Calculated properties

crystal; space group; system; functional; remark; result; experiment
decomposition of adsorbed CCHCHCHCC to adsorbed CCHCHCHC and adsorbed atomic carbon on the Rh(111) surface; -; -; rev-vdW-DF2; not checked against measurements; reaction energy at infinite separation of the adsorbed species -0.44 eV; -
vapor-phase conversion of MoO2F2 and SiH2Cl2 into MoO2ClF and SiH2ClF by exchange of ligands; -; -; transition-state theory with Eckart tunneling on ωB97M-V//ωB97X-D3(BJ); not checked against measurements; "log10 k_HPL at 100 °C (k in cm³/molecule/s) -21.7; log10 k_HPL at 200 °C (k in cm³/molecule/s) -20.3; log10 k_HPL at 300 °C (k in cm³/molecule/s) -19.3; log10 k_HPL at 400 °C (k in cm³/molecule/s) -18.6"; -
silicon; -; B_i center, net spin 0 μB at charge +1 and 1 μB at charge 0; HSE06 hybrid DFT; one charge is never the lowest (negative U); "mass-weighted structural difference ΔQ = (Σ mi ΔR_i²)^½ between charge states +1 and 0 4.78 amu^½ Å; maximum displacement of any atom between the q = +1 and q = 0 geometries 0.57 angstrom"; -
gaseous [NiBr2]2; -; -; PBE0-D3(BJ); a ground state's spin is unsure; energy of the quintet relative to the singlet 2.2 kJ/mol; -
the gas-phase dissociation Ta(NtBu)(NEt2)2⁻ → Ta(NEt2)2 + NtBu⁻; -; -; ωB97M-V//ωB97X-D3(BJ); not checked against measurements; D(0 K) 6.08 eV; -
Cu; Fm-3m; Ti-H pair (Ti on Cu's site and interstitial H), 108-site supercell, 4.05 Å apart, sharing 1 host neighbour, H beside 6 Cu; PBEsol on rescaled r²SCAN geometries; not checked against measurements; Eb (positive if bound) 0.020 eV; -
two-atom system of uncharged Nb and I in free space; -; lowest electronic state found, relative to the separate atoms; scalar-relativistic r²SCAN; not checked against measurements; "interatomic potential at 0.8 Å 626.7 eV; interatomic potential at 0.9 Å 399.4 eV; interatomic potential at 1 Å 264.7 eV; interatomic potential at 1.1 Å 178.7 eV; interatomic potential at 1.2 Å 121.5 eV; interatomic potential at 1.3 Å 83.25 eV"; -
gaseous GeFCl; -; name: chlorofluorogermylene; PBE0-D3(BJ)//ωB97X-D3(BJ); not checked against measurements; "first adiabatic ionization energy 10.62 eV; EA (vertical) 0.95 eV; adiabatic electron affinity EA_ad 1.17 eV; vertical electron detachment energy of the anion 1.37 eV"; -
gaseous ZnEt2(AsH3); -; name: (arsine)diethylzinc; ωB97M-V//ωB97X-D3(BJ); -; "C 2p contribution to the orbital from which the electron is removed in vertical ionisation 79 %; H 1s contribution to the orbital from which the electron is removed in vertical ionisation 10 %; C 2s contribution to the orbital from which the electron is removed in vertical ionisation 6 %; contribution from outside the free atoms' occupied shells to the orbital emptied by vertical ionisation 5 %; root-mean-square radius of the orbital emptied on vertical ionisation 2.3 angstrom"; -
gas-phase dissociation ZnEtBr⁻ → ZnEt + Br⁻; -; -; ωB97M-V//ωB97X-D3(BJ); not checked against measurements; D(0 K) 1.09 eV; -
AlLuPt; Pnma; r2SCAN structure, axes b < a < c; HSE06 hybrid DFT; -; ⟨vF⟩ 6.80 ×10⁵ m/s; -
Y-substituted wurtzite Al0.75Sc0.25N (2.08% cation-site substitution); -; stress-free, one quasi-random Al35Sc12YN48 cell; DFT (PBEsol); not checked against measurements; "unit-cell dimension a 3.239 angstrom; cell length c 5.007 angstrom"; -
Ni-substituted tetragonal MoSi2(112) (Si-terminated, one Si → Ni, site depth 4.4 Å); -; -; rev-vdW-DF2; -; "Ni height above the topmost atoms of the clean surface -4.30 angstrom; Δr(Ni) relative to the lattice site 0.09 angstrom; minimum Ni–Si interatomic distance 2.46 angstrom; minimum Ni–Mo interatomic distance 2.66 angstrom; atoms-in-molecules (AIM) charge of nickel -0.32 e; greatest distance moved by a host atom 0.27 angstrom"; -
ruthenium; P63/mmc; close-packed steps (A and B in turn) on the (0001) surface, unreconstructed, one layer high, from the vicinal (01-14) surface with terraces 4.7 Å wide, mean of two alternating steps; r²SCAN+rVV10 on rescaled PBEsol geometries; this method missed its lab check; "energy to form one repeat length of step edge 640 meV; step formation energy β per unit length 236.8 meV/Å"; -
parallel-plate capacitor of wurtzite-type Al0.67Sc0.33N(0001) with both Mo(110) plates grounded; -; 8 cation planes thick, ordered alloy with zigzag chains of the rarer cation, bcc Mo strained to fit the film, abrupt single-domain model; PBEsol with a finer k-mesh on r²SCAN+rVV10 geometries; "the same calculation in r2SCAN+rVV10 missed its lab check; includes any change in the interface's bonding"; change in electron barrier height on polarisation reversal (pointing away from the electrode minus towards it) -0.33 eV; -
gas-phase ion-pair formation e⁻ + MeCHO → CH3CO⁺ + H⁻ + e⁻; -; parent molecule: acetaldehyde; r²SCAN-D4//ωB97X-D3(BJ); not checked against measurements; thermochemical onset at 0 K 9.99 eV; -
amorphous In-Ga-Zn oxide (In:Ga:Zn = 2:1:3); -; Ga atom (bonded to 4 O at 1.83 to 1.87 Å), defect-free, quenched sample 2; LAK on r²SCAN geometries; "such values missed their lab check; a learned potential made the glass"; ⁷¹Ga quadrupolar coupling constant C_Q -8.4 MHz; -
the gas-phase reaction Zr(NHtBu)4 → Zr(NH2)(NHtBu)3 + Me2C=CH2; -; -; transition-state theory on ωB97M-V//PBE0-D3(BJ); not checked against measurements; "log10 of the high-pressure-limit unimolecular rate constant k∞ in s⁻¹ at 200 °C -17.8; log10 of the high-pressure-limit unimolecular rate constant k∞ in s⁻¹ at 300 °C -12.3; log10 of the high-pressure-limit unimolecular rate constant k∞ in s⁻¹ at 400 °C -8.5"; -
slab of Si0.5Ge0.5(100)-(2×1) with each dimer atom capped by a single H and HF subsequently added at an areal density of 3.3 nm⁻²; -; recoil ejection of SiF3 from the surface, kick along the outward normal to the group SiF3 as a whole, which has 1 Si-Ge bond to the surface and whose Si lies 1.40 Å below the highest atom, 1.22 nm² cell at 0 K; r²SCAN molecular dynamics; not checked against measurements; estimated final outward KE of escaped SiF3 following a recoil of 4.517 eV 0.15 eV; -
Al3V; I4/mmm; 0.2 at.% excess V, D022 structure; PBEsol + transition-state theory with r²SCAN vibrations; "the same calculation in r2SCAN missed its lab check on diffusion in compounds; a lower path may exist"; "in-plane (basal) diffusion activation energy Q at 300 °C for net transport of entire formula units (not tracer diffusion) 2.30 eV; log10 of the mass-transport (not tracer) diffusion coefficient of whole formula units in cm²/s at 100 °C in the basal plane -34.5; log10 of the mass-transport (not tracer) diffusion coefficient of whole formula units in cm²/s at 300 °C in the basal plane -23.7; log10 of the mass-transport (not tracer) diffusion coefficient of whole formula units in cm²/s at 400 °C in the basal plane -20.7"; -
amorphous InGaZnO4; -; 96 O atoms, defect-free, quenched sample 5; r2SCAN meta-GGA; "such values missed their lab check; a learned potential made the glass"; "¹⁷O C_Q magnitude averaged over all sites 3.53 MHz; average absolute ¹⁷O NQCC (C_Q) across the 43 sites bonded to 3 metal cations 4.73 MHz; average absolute ¹⁷O NQCC (C_Q) across the 53 sites bonded to 4 metal cations 2.56 MHz"; -
Ti on Mo's site beside a vacancy of Te in free-standing monolayer 2H-MoTe2; -; -; r²SCAN+rVV10+SOC; such values missed their lab check; "trap level Et − Ev (−/2−) 1.08 eV; trap depth Ec − Et (−/2−) -0.04 eV; (-1/-2) charge transition level relative to the vacuum level -3.87 eV"; -
R3m InGaZnO4 with 11.1% of the Zn atoms replaced by W (1.4×10²¹ cm⁻³); -; crystal with Ga and Zn in separate layers, periodic array of neutral dopants, at the undoped r2SCAN lattice, site symmetry m, no spin-orbit coupling; TASK on r²SCAN geometries; not checked against measurements; "theoretical mean energy of the majority-spin W d level in the gap (above the valence band edge) 2.47 eV; theoretical bottom of the majority-spin W d level in the gap (above the valence band edge) 2.44 eV; theoretical top of the majority-spin W d level in the gap (above the valence band edge) 2.50 eV; filling of the majority-spin W d level in the gap 100 %; share on W of the majority-spin W d level in the gap 71 %"; -
amorphous HfO2 between TiN(001) electrodes with 5.2 more O per nm²; -; "Ti atom (bonded to 2 O at 1.74 to 1.86 Å and 2 N at 1.96 to 2.00 Å; 1.6 Å from the defect's centre; 1.0 Å outside the electrode's outer plane) at a Ti vacancy (in the electrode's outer plane) in a stack"; PBEsol ΔSCF on r²SCAN geometries; "atoms' shifts narrowly missed their lab check; one small model of the interface; the stack has a lower, rebuilt form; atoms move off their sites"; "EB(Ti 2p3/2) relative to EF, calibrated to one measured peak 456.49 eV; Ti 2p BE shift vs. the mean BE inside the defect-free electrode 0.99 eV; Ti 2p initial-state shift with respect to the average binding energy in the electrode interior of the defect-free stack 0.15 eV; core-hole relaxation part of the Ti 2p chemical shift with respect to the average line inside the electrode in the pristine structure 0.84 eV"; -
amorphous In-Ga oxide (In:Ga = 2:1); -; O atom (bonded to 4 In at 2.17 to 2.47 Å), defect-free, quenched sample 1; HSE06 on r²SCAN geometries; "such values missed their lab check; a learned potential made the glass"; ¹⁷O C_Q -2.24 MHz; -
gaseous AuI⁺; -; doublet, cation of: gold monoiodide; ωB97X-D3(BJ); -; Au–I separation 2.503 angstrom; -
InGaZnO4 (R3m) with Sn on 4% of the In sites (4.9×10²⁰ cm⁻³); -; crystal with Ga and Zn in separate layers, periodic array of neutral dopants, at the undoped r2SCAN lattice, no spin-orbit coupling; r2SCAN meta-GGA; not checked against measurements; rms electron–defect scattering matrix element of the dopant multiplied by supercell volume Ω, for q = 0.50 Å⁻¹ at 0.80 eV from the conduction band edge 76 eV Å³; -
polar Pca2₁ HfO2 containing Al on 6.25% of cation sites together with compensating O-site vacancies on 1.56% of O sites; -; (111) film at -1% biaxial strain, one quasi-random Hf30Al2O63 cell; r²SCAN+rVV10; -; "cell volume per cation 32.47 Å3; ⟨δ_polar⟩ of the anions from fluorite sites 0.244 angstrom; in-plane film stress, averaged over the two in-plane directions (tensile > 0) -3.8 GPa"; -
c-boron phosphide; -; As_P center, neutral, 1e20 defects/cm³; HSE06 (partly with r²SCAN force constants) + T-matrix and Boltzmann transport; the same calculation in r2SCAN missed its lab check; "thermal conductivity (lattice part, 200 K) 360 W/m·K; thermal conductivity (lattice part, 400 K) 164 W/m·K; thermal conductivity (lattice part, 600 K) 114 W/m·K"; -
an O vacancy near the interface of amorphous Al2O3 on amorphous InGaZnO4; -; 2.4 Å into the amorphous InGaZnO4 from interface 1, at a site bonded to 2 Ga + 1 Zn; HISS; "one site in one model; one charge is only metastable; the glass itself may hold the carrier; a nearby site is lower; a lower state of another sort isn't counted; not converged with the cell's size; a lower structure may be missing; the same calculation in HSE06 missed its lab check"; +2/+1 trap level above the valence band edge of amorphous InGaZnO4 3.58 eV; -
amorphous In-Ga-O with In:Ga = 1:5; -; "Ga atom (bonded to 4 O; 3.99 Å from the defect) at an O vacancy holding one H (charge +1; as H on metal; the missing O was bonded to 3 Ga; nearest metals Ga at 1.8 Å, Ga at 2.2 Å, Ga at 2.3 Å, Ga at 2.8 Å and Ga at 3.4 Å)"; r2SCAN meta-GGA; "such values missed their lab check; a learned potential made the glass"; "⁷¹Ga quadrupolar coupling constant C_Q -12.7 MHz; electric field gradient asymmetry parameter 0.62"; -
molybdenum trifluoride; R-3c; -; rev-vdW-DF2; "has imaginary modes; open d shells are described poorly without a U; only collinear orders in a small cell were searched"; "total magnetic moment per formula unit 0.00 μ_B; maximum local magnetic moment 2.36 μ_B"; ordered moment 3 μB (distorted ReO3 type, for Mo)